Computed values

Al5GaSe3S3, 2D sheet by HSEsol (remark: doubtful: it includes the strain energy of another functional's geometry) -> energy of mixing from Ga2SeS and Al2SeS as such sheets 3.935 meV/atom
Al4Ga2Se3S3, 2D sheet by LDA (remark: doubtful: it includes the strain energy of another functional's geometry) -> energy of mixing from Ga2SeS and Al2SeS as such sheets -0.258 meV/atom